Computed values

With r²SCAN, we obtain for Ag2 Ga1 Sb1 Se4 (space group No. 40) (remark: doubtful: the gap is so narrow that the bands may be crossed or inverted) a calculated energy gap of 0.09 eV.